Calculated properties

fluorinated monoclinic ZrO2(-111) surface at a F coverage of 18.0 nm⁻², reaction Zr(tfac)3* + F* + Htfac(g) → Zr(tfac)4* + HF(g) (tfac = trifluoroacetylacetonate) at a top Zr atom (originally bonded to 6 F; already out on the surface, 6.4 Å from its lattice site), on a reconstructed surface, cell area 1.33 nm² | rev-vdW-DF2//r²SCAN+rVV10 (remark: not checked against measurements; a state may be metastable; crowded by its periodic images; includes a rearrangement of the surface; the surface has many rebuilt forms, and lower ones may exist; the surface is metastable, as it has a lower form) | reaction energy of the ligand's uptake: 0.41 eV
acidic Si–O hydrolysis (cluster: Si(OH)3-OSi(OH)3, model for: SiO2, etchant: aq. H3O⁺), 6 extra explicit H2O, [etchant] = 1 M, associative pathway | PBE0-D3(BJ)/SMD//B3LYP-D4 (remark: this method missed its lab check; probably too high, as the hydronium must stay beside the bond) | Gibbs energy of the reactant complex relative to the separated reactants (25 °C): 0.8 kJ/mol | Gibbs energy of the intermediate relative to the separated reactants (adduct, 25 °C): 53.9 kJ/mol | Gibbs energy of the second transition state relative to the separated reactants (Si-O breaks and 2 H transfers, 25 °C): 77.0 kJ/mol | Gibbs energy of the product complex relative to the separated reactants (25 °C): 20.0 kJ/mol
amorphous In2O3, O atom (bonded to 4 In at 2.08 to 2.21 Å), melt-quench model no. 7, without defects | r²SCAN with semicore states (remark: such values missed their lab check; a learned potential made the glass) | quadrupole coupling C_Q of ¹⁷O: -2.13 MHz
neutral hydrolysis of the Nb–N bond of NbO(OH)2-NHNbO(OH)2 (a model cluster for the oxidized niobium nitride surface) in water, +3 explicit H2O, pure H2O, hydrolysis | LC-ωPBE-D3(BJ)/SMD//B3LYP-D4 (remark: this method missed its lab check; the change with temperature is unreliable; the metal has fewer neighbors than in many solids, so may react far more easily than its film; the metal may hold too few waters; ωB97M-V's barriers on metals are below measured ones; forms with a further bridge, which can be much lower, were left out) | log10 of the Eyring rate per bond in s⁻¹ (80 °C, in pure water): 8.3 | log10 of the Eyring rate per bond in s⁻¹ (160 °C, in pure water): 9.3
polar Pca2₁ phase of Hf0.5Zr0.5O2 with 6.25 cat.% Sn, one Hf15Zr15Sn2O64 quasi-random supercell as a single-domain (111) film, equibiaxial strain of +2%, Voigt axes set with 1 on the long axis and 3 on the polarization vector counted from the fluorite structure | r²SCAN+rVV10 (remark: not checked against measurements) | elastic constant C11: 247 GPa | elastic constant C22: 369 GPa | elastic constant C33: 364 GPa | elastic constant C23: 106 GPa | elastic constant C13: 50 GPa | elastic constant C12: 83 GPa
amorphous In-Ga-O with In:Ga = 1:5, O atom (bonded to 3 Ga; 2.68 Å from the defect) at an O vacancy (charge +2; the missing O was bonded to 4 Ga; nearest metals Ga at 2.2 Å, Ga at 2.3 Å, Ga at 3.1 Å, Ga at 3.1 Å and Ga at 3.1 Å) | r²SCAN (remark: such values missed their lab check; a learned potential made the glass; includes a lasting rearrangement of the glass) | quadrupole coupling C_Q of ¹⁷O: 5.55 MHz | field-gradient asymmetry η: 0.31
β-Si3N4(0001) with 6.0 OH and 6.0 NH per nm², band of the bend of NH bonded to two Si (the higher in wavenumber of 2 such; one mode per cell) at the reacting site before the step O-H* + Hf(NMe2)4 → O-Hf(NMe2)3* + HNMe2, 1.5 nm² cell | PBEsol (remark: not checked against measurements) | infrared intensity (per cell, field normal to the surface): 10 km/mol
amorphous 2:3:1 indium-gallium-zinc oxide, O atom (neighbours Ga at 1.89 Å (which has 4 O), Ga at 1.92 Å (4 O), Zn at 2.10 Å (4 O); 1.84 Å from the defect) at an O vacancy holding one H (charge +1; as H on metal; the missing O was bonded to 2 Ga and 1 Zn; nearest metals Ga at 1.7 Å, Zn at 2.2 Å, Ga at 2.2 Å, Zn at 2.8 Å and Ga at 3.2 Å) | r²SCAN ΔSCF (remark: not checked against measurements; a learned potential made the glass; includes a lasting rearrangement of the glass; without the cell's charged background, about 0.2 eV higher per unit of positive charge) | core-level O 1s binding-energy shift (relative to its element's mean in the defect-free film): 0.85 eV
OH-bearing amorphous InGaZnO4 in reconstructed form, with OH exchanged for Br at 1.7 per nm², recoil ejection of Br from the surface, 1.16 nm² slab at 0 K, Br launched along the outward normal from 0.85 Å below the top atom, 1 bond to substrate Ga | r²SCAN+rVV10 on r²SCAN geometries (remark: not checked against measurements; a learned potential made the glass) | frozen-atom removal energy (to take neutral Br far away with every atom frozen): 4.15 eV
HfSiO4 (I41/amd), B on Si's site next to N on O's site, charge +3, spin 1/2, about C1 symmetry, nucleus: Si with 4 O at 1.62 to 1.64 Å, 3.06 Å from the atom with the most spin | PBEsol on HSE06 geometries | net spin on the atom (in its Voronoi cell): 0.001 electrons
shorted FeCAP made of (001)-oriented Pca21 ZrO2 and Mo(110) electrodes, 8 cation planes thick, bcc Mo strained to fit the film, abrupt single-domain model, polarization counted from cubic fluorite, with 1 O added for each outermost cation at its top interface, polarized away from the top interface | LDA on r²SCAN+rVV10 geometries (remark: the same calculation in HSE06 missed its lab check) | electron barrier (interface that the polarization points away from): 1.35 eV | electron barrier (interface that the polarization points toward): 1.11 eV | hole barrier (interface that the polarization points away from): 2.45 eV | hole barrier (interface that the polarization points toward): 2.69 eV
the aqueous oxidation of the Ge-Ge bond of Ge(GeH3)3-GeH3 (a cluster model of germanium) by H2O2 with F⁻, 3 further explicit waters, etchant at 1 mol/L, its parts already together, one-step oxidation | r²SCAN-D4/SMD//B3LYP-D4 (remark: this method missed its lab check) | Gibbs energy of the reactant complex relative to the separated reactants (25 °C): 23.4 kJ/mol | Gibbs energy of the transition state relative to the separated reactants (2 Ge-O bonds form, Ge-Ge breaks, O-O breaks and H transfer, 25 °C): 121.8 kJ/mol | Gibbs energy of the product complex relative to the separated reactants (25 °C): -301.7 kJ/mol
α-quartz silicon dioxide, tin–sulfur complex (Sn_{Si}–S_{O}), μ_tot(q = +2) = 0 μB, μ_tot(q = +1) = 1 μB, q = +2 in a metastable atomic configuration | DD-r²SCAN (remark: it has rearranged away from the named sites; one charge is never the lowest (negative U)) | mass-weighted displacement ΔQ between the charge states (+2/+1): 15.19 amu^½ Å | largest displacement of an atom between the charge states (+2/+1): 1.05 Å
amorphous In-Ga-Zn oxide (In:Ga:Zn = 2:1:1), In atom (bonded to 5 O; 3.92 Å from the defect) at an O vacancy holding one H (charge +1; as H on metal; the missing O was bonded to 1 In and 2 Ga; nearest metals Ga at 1.7 Å, Ga at 2.2 Å, In at 2.3 Å, In at 3.0 Å and Zn at 3.4 Å) | r²SCAN (remark: such values missed their lab check, which had only other elements; a learned potential made the glass) | quadrupole coupling C_Q of ¹¹⁵In: -82 MHz | field-gradient asymmetry η: 0.47
amorphous HfO2 film on amorphous InGaZn4O7, O atom (bonded to 3 Hf at 2.00 to 2.77 Å and 1 Zn at 2.07 Å; 2.3 Å from the defect's centre; 3.6 Å into the amorphous HfO2 from the interface) at an O vacancy (charge 0; 3.1 Å into the amorphous HfO2 from the interface) in a stack | r²SCAN ΔSCF on HSE06 geometries (remark: atoms' shifts narrowly missed their lab check; one small model of the interface; includes a wider rearrangement of the stack) | core-level O 1s binding-energy shift (relative to the mean line inside the amorphous HfO2 without the defect): -0.39 eV
HCl adsorbed on Ni-terminated δ-Ni2Si(100) (axes b < a < c) precovered with 5.7 Cl per nm², lateral cell area: 1.05 nm² | rev-vdW-DF2 (remark: this method missed its lab check on clean surfaces; an adsorbed state may be short-lived) | adsorption energy (negative if bound): -0.75 eV
amorphous In-Zn-O with In:Zn = 1:5, Zn atom (bonded to 4 O; 2.37 Å from the defect) at interstitial H (charge +1; as a hydroxyl; nearest metals Zn at 2.4 Å, Zn at 2.4 Å, Zn at 2.6 Å, Zn at 2.6 Å and In at 2.7 Å) | HSE06 on r²SCAN geometries (remark: such values missed their lab check; a learned potential made the glass) | quadrupole coupling C_Q of ⁶⁷Zn: 24.6 MHz
reduction [Cu(NH3)2(H2O)4]³⁺ + e⁻ = [Cu(NH3)2(H2O)4]²⁺ in aqueous solution | r²SCAN-D4/SMD//B3LYP-D4 with 12 explicit outer waters (remark: the method's mean absolute error on like measurements is 0.30 V) | standard reduction potential vs SHE: 1.73 V
amorphous In-Zn-O with In:Zn = 1:2, O atom (of those within 4 Å) whose 1s level changes most at an O vacancy (charge 0) | LAK on r²SCAN geometries (remark: such values missed their lab check; a learned potential made the glass; some sites may ionize in a larger cell; some sites aren't minima in HSE06; some sites include a lasting rearrangement of the glass) | size of the quadrupole coupling C_Q of ¹⁷O (mean over 26 sites): 2.72 MHz | size of the quadrupole coupling C_Q of ¹⁷O (lowest of 26 sites): 1.09 MHz | size of the quadrupole coupling C_Q of ¹⁷O (highest of 26 sites): 5.22 MHz | scatter (1σ) of the size of the quadrupole coupling C_Q of ¹⁷O (over 26 sites): 1.18 MHz | size of the quadrupole coupling C_Q of ¹⁷O (mean over the 8 sites where it's bonded to 2 In and 2 Zn): 2.47 MHz | size of the quadrupole coupling C_Q of ¹⁷O (mean over the 3 sites where it's bonded to 1 In and 2 Zn): 4.12 MHz
diamond cubic silicon (Fd-3m), oxygen–tellurium complex (O_{i}–Te_{Si}), charge +1, spin 1/2, about Cs symmetry, nucleus: O with 2 Si at 1.60 to 1.63 Å, part of the defect, 4.02 Å from the atom with the most spin | r²SCAN on HSE06 geometries (remark: probably depends on the cell's size) | quadrupole coupling eQVzz/h of ¹⁷O: -5.03 MHz | net spin on the atom (in its Voronoi cell): 0.005 electrons
Si52N56H16 supercell representing Si-rich amorphous SiN:H with 13 at% H, reaction Si-H + NH3 → Si-NH2 + H2 of one molecule with one Si-H bond, at one 1.48 Å bond picked as typical, with the attacked Si bonded to H at 1.48, N at 1.75, N at 1.76 and Si at 2.25 Å, and the leaving H to 1 Si | PBE0-D3(BJ) on r²SCAN+rVV10 geometries (remark: barely checked against measurements; the glass is a bond-switching model; probably about 0.2 eV too low, to judge by coupled cluster on molecules) | transition-state energy (relative to the free gas and the empty glass): 1.20 eV | activation barrier (from the molecule's lowest state beside the bond): 1.66 eV
amorphous 2:2:1 indium-gallium-zinc oxide, O atom (of a hydroxyl; neighbours Ga at 2.08 Å (which has 5 O), In at 2.23 Å (6 O), In at 2.33 Å (5 O); H at 0.973 Å; 0.97 Å from the defect) at interstitial H (charge +1; as a hydroxyl; nearest metals Ga at 2.5 Å, In at 2.7 Å, Ga at 2.8 Å, Zn at 2.8 Å and In at 2.9 Å), broadening of 1 eV, energy axis shifted so the ZnO peak matches experiment | LAK with a full core hole on r²SCAN geometries (remark: not checked against measurements; a learned potential made the glass) | peak cross-section of the O K-edge absorption (1st of 3 peaks): 1.68 Mb | peak cross-section of the O K-edge absorption (2nd of 3 peaks): 0.75 Mb | peak cross-section of the O K-edge absorption (3rd of 3 peaks): 0.85 Mb
amorphous 3:1:1 indium-gallium-zinc oxide, In atom (bonded to 6 O; 2.93 Å from the defect) at an O vacancy holding two H (charge 0; as two H on metals; the missing O was bonded to 2 In and 1 Ga; nearest metals In at 1.8 Å, Ga at 2.0 Å, In at 2.9 Å, Zn at 3.1 Å and In at 3.3 Å) | r²SCAN (remark: not checked against measurements; a learned potential made the glass; includes a lasting rearrangement of the glass; with the core hole its sign may differ) | initial-state In 1s binding-energy shift (relative to its element's mean in the defect-free film): 0.65 eV | initial-state In 1s binding-energy shift (relative to the same atom without the defect): 0.34 eV
amorphous Ga-Zn oxide (Ga:Zn = 1:5), Zn atom (neighbours O at 1.92, 1.98, 2.02 and 2.06 Å; nearest metal Zn at 2.70 Å; 7.05 Å from the defect) at an O vacancy holding one H (charge 0; as H on metal; the missing O was bonded to 2 Ga and 1 Zn; nearest metals Ga at 1.9 Å, Ga at 2.1 Å, Zn at 2.5 Å, Zn at 2.8 Å and Zn at 2.8 Å) | LAK on r²SCAN geometries (remark: not checked against measurements; a learned potential made the glass; it may ionize in a larger cell; the isotropic part lacks core polarization; this form is never the stable one in HSE06) | isotropic ⁶⁷Zn hyperfine coupling: 8.6 MHz | principal ⁶⁷Zn hyperfine value (smallest in size): 8.4 MHz | principal ⁶⁷Zn hyperfine value (middle in size): 8.6 MHz | principal ⁶⁷Zn hyperfine value (largest in size): 8.9 MHz
NbC (Fm-3m), in shear on (110) along [1-10], other stresses relaxed | r²SCAN | strain normal to the plane (at 1.4% shear strain): 0.0 % | strain normal to the plane (at 3.5% shear strain): 0.2 % | strain normal to the plane (at 7% shear strain): 0.7 %
ordered Mg0.5Zn0.5Se (P-4m2), magnesium-site gallium (Ga_{Mg}), ordered alloy | DD-RSH-CAM (remark: a lower state may be missing; a further charge may be stable; this method missed its lab check) | highest stable charge: 1 e | lowest stable charge: -1 e
anatase titania (I41/amd), titanium-site calcium (Ca_{Ti}) | r²SCAN | Bader charge of the Ca atom (defect charge 0): 1.58 e
gas-phase protolysis Ir(acac)(cod) + HN(CH3)2 → Ir(N(CH3)2)(cod) + Hacac, Hacac: acetylacetone (enol), acac: acetylacetonate, cod: 1,5-cyclooctadiene | collision-limit rate theory on r²SCAN-D4//ωB97X-D3(BJ) (remark: the same calculation in ωB97M-V missed its lab check on rates; no saddle was found, and the real rate may be far lower) | log10 of an upper bound on the rate constant in cm³ molecule⁻¹ s⁻¹ (100 °C, high-pressure limit): -30.2 | log10 of an upper bound on the rate constant in cm³ molecule⁻¹ s⁻¹ (200 °C, high-pressure limit): -25.5 | log10 of an upper bound on the rate constant in cm³ molecule⁻¹ s⁻¹ (300 °C, high-pressure limit): -22.4 | log10 of an upper bound on the rate constant in cm³ molecule⁻¹ s⁻¹ (400 °C, high-pressure limit): -20.2
wurtzite beryllia, hydrogen–lithium complex (H_{i}–Li_{Be}), lowest-energy configuration for each charge state | HSEsol (remark: not checked against measurements) | relaxation volume (charge 0): 6.5 Å³ | slope of the formation energy with tensile biaxial strain in the (001) plane (charge 0): -181 meV/% | slope of the formation energy with tensile strain under uniaxial stress along [100] (charge 0, minimum over orientations): -73 meV/% | slope of the formation energy with tensile strain under uniaxial stress along [100] (charge 0, maximum over orientations): -65 meV/%
hydroxyl-covered monoclinic HfO2(001) with a bridging OH density of 7.6 × 10¹⁴ cm⁻², surface Hf atom (bonded to 6 O, and to N of the adsorbate; 1.1 Å below the adsorbate-free surface's top heavy atom) beside intact adsorbed HNMe2, θ = 0.95 nm⁻² | PBEsol ΔSCF on r²SCAN+rVV10 geometries (remark: its lab check passed, but had no case like this; less sure for a transition metal in a compound) | core-level Hf 4f7/2 binding-energy shift (relative to the substrate's own line): -0.02 eV
one Cs atom on substrate-free monolayer 1H-MoSe2 with a Mo-centred vacancy including three of its first-shell Se atoms (cut from the top face), as adsorbed, incident from above, supercell with 77 atoms in the sheet | HSE06+rVV10 on r²SCAN+rVV10 geometries | highest filled level relative to the vacuum (on the atom's side): -4.74 eV | lowest empty level relative to the vacuum (on the atom's side): -3.73 eV
titanium trialuminide (TiAl3) (I4/mmm), phosphorus diffusing interstitially, pathway passes through substitutional P on the Al site, with the Al atom kicked out | PBEsol on rescaled r²SCAN geometries (remark: not checked against measurements) | migration barrier for diffusion in three dimensions (without zero-point energy): 1.29 eV | migration barrier for diffusion in three dimensions (with zero-point energy from r2SCAN): 1.28 eV